DFT results

1. H_i point defect near the interface of a-ZrO$_2$ on a-Al$_2$O$_3$, d = 2.8 Å from interface 1 into a-ZrO$_2$, bonding: 1 O (q = +1), 2 Zr (q = -1): HISS (remark: one site in one model; a metastable level in HSE06; the H stays a proton, with its electrons on the stack's own atoms; the same calculation in HSE06 missed its lab check) (0/-1) charge transition level above the a-ZrO$_2$ VBM 3.73 eV
2. H_i point defect near the interface of a-ZrO$_2$ on a-SiO$_2$, d = 4.6 Å from interface 1 into a-ZrO$_2$, bonding: 1 O (q = +1), 3 Zr (q = -1): TASK (remark: one site in one model; one charge is only metastable; the glass itself may hold the carrier; the H stays a proton, with its electrons on the stack's own atoms; the same calculation in HSE06 missed its lab check) (+1/0) charge transition level above the a-ZrO$_2$ VBM 4.95 eV